monoclinic VS4(010) with a face-centered cubic Al(110) overlayer | r2SCAN+rVV10 (remark: this method failed a lab check: work of separation) | work of separation: 1.45 J/m²
Pm-3m SrTiO3(110) on P63/mmc AgCoO2(10-10) | r2SCAN+rVV10 | work of separation: 0.927 J/m² | shortest distance across: 1.99 Å | interface dipole: -1.08 eV
Fm-3m RbH(100) on Fd-3m Si(110), fit 2 | r2SCAN+rVV10 | work of separation: 0.228 J/m² | shortest distance across: 3.43 Å | interface dipole: -1.61 eV
tetragonal YSi2(001) with a Cu3Au-type NbIr3(100) overlayer, lattice match 2 | r2SCAN+rVV10 | work of separation: 4.97 J/m² | shortest distance across: 2.27 Å | contact potential: 0.523 eV
body-centered cubic W(110) with a tetragonal Ti5Se4(110) overlayer | r2SCAN+rVV10 | work of separation: 2.32 J/m² | shortest distance across: 2.52 Å | contact potential: -1.44 eV
P-3m1 Ba3MgNb2O9(10-12) on F-43m SiGe(110), fit 2 | r2SCAN+rVV10 | work of separation: 1.48 J/m² | shortest distance across: 1.72 Å | interface dipole: -1.81 eV
fcc Cu(100) with an orthorhombic Pd3Te2(010) overlayer, lattice match 3 | r2SCAN+rVV10 | work of separation: 2.55 J/m² | shortest distance across: 2.51 Å | contact potential: 0.116 eV
Ag(001) on a TiAl-terminated Ti3AlN(111) (antiperovskite structure) substrate | r2SCAN+rVV10 | work of separation: 2.86 J/m² | work of adhesion (at most twice the metal's surface energy): 2.59 J/m² | contact angle: 0 degrees | spacing: 2.18 Å
cubic GeTe(100) with a tetragonal V8N(100) overlayer | r2SCAN+rVV10 (remark: this method failed a lab check: work of separation) | work of separation: 3.44 J/m²
orthorhombic perovskite YScO3(100) with a cubic AlP(110) overlayer | r2SCAN+rVV10 | work of separation: 1.99 J/m² | shortest distance across: 1.79 Å | interface dipole: 1.56 eV
orthorhombic CuSe2(001) with an orthorhombic WP2(010) overlayer | r2SCAN+rVV10 | work of separation: 1.25 J/m² | shortest distance across: 2.25 Å | contact potential: -0.210 eV
monoclinic ScNbO4(110) with a polar orthorhombic ZrO2(110) overlayer | r2SCAN+rVV10 | work of separation: 3.39 J/m² | shortest distance across: 2.00 Å | interface dipole: -0.694 eV